crystal, method, ε∞ (HSE06)
pseudobrookite-type Al₂TiO₅, "HSE06, on the structure from r2SCAN+rVV10", 3.61